Calculated properties

Within rev-vdW-DF2//r²SCAN+rVV10, the etch step (*O)SiF3 + HF(g) + H2O(g) → *OH + H2O(g) + SiF4(g) (HF breaking the last Si-O back bond, with H2O as the proton's relay; once the site has reacted with 2 HF) on amorphous SiO2 with 1.4 free OH per nm² (at the Si that starts bonded to F at 1.56, F at 1.57, F at 1.58 and O at 1.59 Å, whose 1.59 Å bond breaks, 1.45 nm² cell) (remark: not checked against measurements; one patch of a glass that a learned potential made; one site of one small amorphous model; the surface is metastable, as it has a lower form) is found to have a reaction energy (from the separated reactants to the separated products) of -0.06 eV, a reaction energy (from the separated reactants to the separated products, at the best site found) of -0.15 eV, a reaction energy (from the separated reactants to the adsorbed products, before desorption) of -1.03 eV and a desorption energy of both gaseous products of 0.96 eV.
Within PBEsol ΔSCF on r²SCAN+rVV10 geometries, a Ru atom (bonded to 7 C) of intact adsorbed tricarbonyl(2,3-dimethylbutadiene)ruthenium on hydroxylated monoclinic HfO2(-111), with 2.3 terminal OH and 2.3 bridging OH per nm² (coverage 0.76 per nm²) (remark: its lab check passed, but had no case like this; its calibration, in a metal, may not carry over; less sure for a transition metal in a compound) is found to have a core-level Ru 3d5/2 binding energy (from the vacuum level of the adsorbate-free surface, calibrated to one measured line) of 287.22 eV.
the reaction SiCl2I2* → SiClI2* + Cl* on Si-terminated Mo3Si(110) was studied in harmonic transition-state theory on rev-vdW-DF2 (remark: this method missed its lab check on barriers; the barrier may be too low, as DFT didn't follow the whole path), where its log10 of the forward rate constant in s⁻¹ (200 °C) equals 8.4, its log10 of the forward rate constant in s⁻¹ (300 °C) equals 9.1, its log10 of the forward rate constant in s⁻¹ (400 °C) equals 9.6, its log10 of the backward rate constant in s⁻¹ (300 °C, per site at unit coverages) equals 5.3 and its log10 of the reaction probability per collision from the gas (300 °C) equals 0.0.
Within r²SCAN+rVV10, MoCl5 on clean Ru(0001) (not dissociated, surface concentration 0.99E14 cm-2) is found to have a shortest bond from adsorbate Mo to surface Ru of 2.46 Å, a shortest bond from adsorbate Cl to surface Ru of 2.39 Å and a largest change in Mo-Cl bond length on adsorption of 0.350 Å.
ZrO2:Sm (Pca2₁, 6.25% cation-site substitution, 1.56% of O sites vacant for charge balance) (fully relaxed Zr30Sm2O63 supercell, one special quasi-random structure) was studied in r²SCAN (remark: not checked against measurements), where its Hill bulk modulus equals 195 GPa and its Hill shear modulus equals 96 GPa.
the insertion channel of the gas-phase SiF2 + TaBr5 reaction leading to Ta(SiBrF2)Br4 was studied in ωB97X-D3(BJ), where its Ta-Br distance (reacting bond in the first reactant) equals 2.46 Å, its Ta-Br Mayer bond order (reacting bond in the first reactant) equals 1.15 and its Hirshfeld charge on the Ta in the first reactant equals 0.48 e.
Within ωB97X-D3(BJ), gaseous PI2⁺ (singlet, cation of: phosphorus diiodide) is found to have a P-I distance (center to ligand) of 2.298 Å and a I-P-I angle of 106 degrees.
Within LDA, wurtzite ZnO with 25% Ca on the cation sublattice (fully relaxed Zn36Ca12O48 supercell, one special quasi-random structure) (remark: not checked against measurements) is found to have a longitudinal sound speed along c at open circuit of 5.96 km/s.
Within HSE06+rVV10 on r²SCAN+rVV10 geometries, single Sn atom on freestanding monolayer h-BN with one N vacancy (at the site where it settles coming from above, 71 atoms per repeat unit of the sheet) is found to have a highest filled level relative to the vacuum (on the atom's side) of -5.21 eV and a lowest empty level relative to the vacuum (on the atom's side) of -3.57 eV.
a freestanding anatase-phase (I41/amd) TiO2 nanosheet with (112) faces and 4 cation layers (unpassivated) was studied in r²SCAN+rVV10 (remark: this method missed its lab check), where its change from the bulk in the spacing between cation layers 1 and 2 (counted from the surface, mean of both faces) equals -2.5 % and its change from the bulk in the spacing between cation layers 2 and 3 (counted from the surface, mean of both faces) equals -0.5 %.
I⁺ fragment ion production via e⁻ + MoCl4I → MoCl4 + I⁺ + 2e⁻ in the gas phase was studied in PBE0-D3(BJ)//ωB97X-D3(BJ) (remark: not checked against measurements; includes a large, rough spin-orbit shift), where its thermochemical threshold energy at 0 K equals 11.05 eV.
Within GGA-PBEsol, Hf0.5Zr0.5O2:Y (Pca2₁, 6.25% cation-site substitution, 1.56% of O sites vacant for charge balance) ((001)-oriented film at +3% epitaxial strain, biaxial, one Hf15Zr15Y2O63 special quasirandom structure, uniform switching through the Pbcm phase, oxygen ions passing through the cation planes) (remark: the same calculation in r2SCAN+rVV10 missed its lab check; real films switch at far lower fields) is found to have an intrinsic coercive field from the path's steepest slope (forward) of 16.3 MV/cm and an intrinsic coercive field from the path's steepest slope (backward) of 15.2 MV/cm.
Within r²SCAN-D4//ωB97X-D3(BJ), the gas-phase dissociative ionization e⁻ + ZrMeF3 → ZrF3⁺ + CH3 + 2 e⁻ (remark: not checked against measurements) is found to have a thermochemical threshold energy at 0 K of 10.82 eV.
the reaction Ta(NH2)Cl5* → TaCl5* + NH2* on N-terminated ε-TaN(10-11) was studied in r²SCAN+rVV10//rev-vdW-DF2 (remark: this method puts whole depositions too far uphill), where its reaction energy (each species adsorbed separately) equals -2.64 eV.
Within rev-vdW-DF2, IrH(PF3)4 adsorbed on Ir(111) already carrying 5.0 P adatoms per square nanometre (in-plane cell area 1.61 nm²) (remark: this method missed its lab check on clean surfaces; an adsorbed state may be short-lived) is found to have a change in adsorption energy from the clean surface (positive if weaker) of 0.09 eV.
amorphous InGaZnO4 after uptake of one water molecule (molecular, or dissociative to give two OH) (charge 0, as two hydroxyls, with O bonded to Zn at 2.03 Å, Zn at 2.20 Å, In at 2.29 Å, and O bonded to In at 2.18 Å, In at 2.19 Å) was studied in r²SCAN (remark: a learned potential made the glass), where its highest harmonic wavenumber of the defect's atoms, with the host held equals 3542 cm-1 and its mean Bader charge of that O equals -1.27 e.
Within rev-vdW-DF2, CH3C_ad → CH2C_ad + H_ad on the (010) facet of ScSi terminated by both Sc and Si (axis lengths c < a < b) (remark: not checked against measurements) is found to have a reaction energy (each species adsorbed separately) of 0.10 eV.
the aqueous deprotonation reaction [Ni(OH)(H2O)5]⁺ → [Ni(OH)2(H2O)4] + H⁺ was studied in ωB97M-V/C-PCM//B3LYP-D4 with no outer waters and a literature proton hydration energy (remark: the same calculation in ωB97M-V/SMD missed its lab check), where its pKa at 25 °C equals 13.3.
Within r²SCAN+rVV10, an α-In2Se3-type monolayer of In2S3 at the transition state of uniform reversal with its dipole opposite to the polar form's (the polar form is taken with its fourfold metal below and sixfold above, in an applied vertical field D/ε0, positive upward, atoms held fixed) (remark: not checked against measurements) is found to have an energy relative to its polar form at 2 V/nm of -16.88 meV per 5-atom cell.
CH3NH* → CH2NH* + H* on the Si-terminated CoSi2(111) surface was studied in harmonic transition-state theory on RPBE//rev-vdW-DF2, where its log10 of the forward rate constant in s⁻¹ (200 °C) equals -0.3, its log10 of the forward rate constant in s⁻¹ (300 °C) equals 2.0, its log10 of the forward rate constant in s⁻¹ (400 °C) equals 3.7 and its log10 of the backward rate constant in s⁻¹ (300 °C, per site at unit coverages) equals 6.1.
Al at the Σ9 (114)[1-10] symmetric tilt grain boundary in bcc Mo (substituting for Mo, 4.75 solute atoms per nm²) was studied in PBEsol + Landauer transport (remark: the same calculation in r2SCAN missed its lab check on pure metals' clean boundaries; may not be converged), where its specific resistance added to the clean boundary's equals 0.209 fΩ m², its specific resistance equals 1.05 fΩ m², its mean electron reflection probability equals 57.0 % and its Landauer conductance per area equals 0.5443 ×10¹⁵ S/m².
Si2H6* → 2 SiH3* on Si-precovered Rh(111) (9.9 Si/nm²) (in-plane cell area 1.01 nm²) was studied in rev-vdW-DF2, where its Si-Si distance in the transition state (breaking bond) equals 2.49 Å, its magnitude of the transition state's imaginary frequency (rigid slab) equals 211 cm-1, its net Bader charge on the adsorbate in the transition state equals 0.05 e and its zero-point correction to the forward barrier equals -0.02 eV.
the gas-phase reaction Cu(dmp)2 → Cu(dmp) + dmp (dmp: 3-dimethylaminopropyl) was studied in a collision-limit estimate on ωB97M(2)//PBE0-D3(BJ) (remark: not checked against measurements), where its log10 of an upper bound on the high-pressure rate constant in s⁻¹ (200 °C) equals -0.3, its log10 of an upper bound on the high-pressure rate constant in s⁻¹ (300 °C) equals 3.6 and its log10 of an upper bound on the high-pressure rate constant in s⁻¹ (400 °C) equals 6.2.
Within ωB97X-D3(BJ), gaseous RuO2H2⁻ (doublet, anion of: dihydridodioxoruthenium) is found to have a zero-point energy of 0.536 eV, a lowest harmonic wavenumber of 264 cm-1 and a highest harmonic wavenumber of 2130 cm-1.
Within r²SCAN, interstitial O near the interface of SiO2 on Si(001) under 1.5% biaxial compression (8.1 Å into the Si from interface 1, bonded to 2 Si at charge 0) (remark: one site in one model; shallow levels aren't counted) is found to have a stable charge across the gap of Si of 0.00 e.
the gas-phase ion-pair formation e⁻ + HNO3 → HONO⁺ + O⁻ + e⁻ (parent molecule: nitric acid) was studied in r²SCAN-D4//ωB97X-D3(BJ) (remark: not checked against measurements), where its thermochemical threshold energy at 0 K equals 12.58 eV.
the gas-phase ion-pair formation e⁻ + pyrrolidine → NC4H8⁺ (rearranged) + H⁻ + e⁻ was studied in PBE0-D3(BJ)//ωB97X-D3(BJ) (remark: not checked against measurements), where its thermochemical threshold energy at 0 K equals 8.38 eV.
the Σ9 (221)[1-10] symmetric tilt grain boundary in bcc Nb was studied in GGA-PBEsol (remark: the same calculation in r2SCAN missed its lab check), where its grain boundary energy equals 1.329 J/m².
An O atom (bonded to 2 Ga and 2 Zn; 2.66 Å from the defect) at an O vacancy holding two H (charge +2; as one H on metal and a hydroxyl; the missing O was bonded to 2 Ga and 1 Zn; nearest metals Ga at 1.7 Å, Ga at 2.1 Å, Zn at 2.2 Å, Zn at 3.3 Å and Zn at 3.5 Å) in non-crystalline Ga-Zn oxide of metal composition Ga:Zn = 1:1 was studied in LAK on r²SCAN geometries (remark: such values missed their lab check; a learned potential made the glass), where its quadrupole coupling C_Q of ¹⁷O equals 2.05 MHz.
SiClCH3* dissociation to SiCH3* + Cl* on Si-terminated RhSi(011), a MnP-type structure indexed with b < a < c was studied in harmonic transition-state theory on optB88-vdW//rev-vdW-DF2 (remark: the same calculation in rev-vdW-DF2 missed its lab check on barriers), where its log10 of the forward rate constant in s⁻¹ (200 °C) equals 10.2, its log10 of the forward rate constant in s⁻¹ (300 °C) equals 10.7, its log10 of the forward rate constant in s⁻¹ (400 °C) equals 11.0 and its log10 of the backward rate constant in s⁻¹ (300 °C, per site at unit coverages) equals 10.0.
Within PBEsol + a Boltzmann size-effect model, C49 zirconium disilicide (single-crystalline, specularity parameter p = 0, average over crystal orientations) (remark: not checked against measurements; its bulk resistivity comes from a calculation that missed its lab check) is found to have a square-wire resistivity at 295 K (5 nm wide) of 75.4 μΩ cm, a square-wire resistivity at 295 K (10 nm wide) of 47.0 μΩ cm, a square-wire resistivity at 295 K (20 nm wide) of 32.5 μΩ cm and a square-wire resistivity at 295 K (50 nm wide) of 23.8 μΩ cm.
an extra La atom in amorphous ZrO2 (charge +3, mean over cells) was studied in r²SCAN (remark: not checked against measurements; a learned potential made the glass; a lower path may be missing; a saddle is unconfirmed), where its barrier to migrate 10 Å from its lowest site equals 6.76 eV.